Simulation summary

bare tungsten(110), tetrakis(dimethylamido)molybdenum adsorbed on a full inhibitor layer of bis(dimethylamino)dimethylsilane (bound by SiMe2(NMe2)2 → SiC4H12N* + C2H6N*; 1.3 per nm²), supercell area of 1.48 nm² / transition-state theory on r2SCAN+rVV10 (remark: not checked against measurements; with estimated vibrations) / log10 of the rate constant of molecular desorption in s⁻¹ (150 °C): 12.0
non-crystalline Si3N4 with 4.3 surface NH2 and 4.3 surface NH per square nanometer, tricarbonyl(trimethylenemethane)ruthenium adsorbed on a full inhibitor layer of acetylacetone (enol) (bound by Hacac + NH2* → C5H7O2* + NH3; 3.4 per nm²), less one molecule per cell,, supercell area of 1.16 nm² / transition-state theory on rev-vdW-DF2//r2SCAN+rVV10 (remark: not checked against measurements; one patch of a glass that a learned potential made; the slab has a lower form; with estimated vibrations) / log10 of the rate constant of molecular desorption in s⁻¹ (150 °C): 11.9
a-SiO2 with a surface OH coverage of 4.1 per nm², MoO2Cl2 adsorbed on a full inhibitor layer of tris(dimethylamino)(methyl)silane (bound by SiMe(NMe2)3 + H* → SiC5H15N2* + C2H7N; 1.4 per nm²), supercell area of 1.45 nm² / transition-state theory on optB88-vdW//r2SCAN+rVV10 (remark: not checked against measurements; one patch of a glass that a learned potential made; the slab has a lower form; with estimated vibrations) / log10 of the rate constant of molecular desorption in s⁻¹ (250 °C): 11.5 / log10 of the rate constant of molecular desorption in s⁻¹ (400 °C): 13.1
bare ruthenium(0001), Hf(NO3)4 adsorbed on a full inhibitor layer of (dimethylamino)trimethylsilane (bound by SiMe3(NMe2) → SiC5H14N* + ½ H2; 1.9 per nm²), supercell area of 1.57 nm² / transition-state theory on optB88-vdW//r2SCAN+rVV10 (remark: not checked against measurements; it binds more strongly between the inhibitors; the adsorbed precursor is ionized, so this holds only at about one per cell; with estimated vibrations) / log10 of the rate constant of molecular desorption in s⁻¹ (150 °C): 8.3 / log10 of the rate constant of molecular desorption in s⁻¹ (250 °C): 10.1 / log10 of the rate constant of molecular desorption in s⁻¹ (350 °C): 11.3